Crystal & Case & Method & Substitutional energy [eV] \\
\hline
rock-salt indium phosphide & tantalum on the indium site ($\mathrm{Ta_{In}}$), 1 in every 16 substituted & PBEsol & -0.7 \\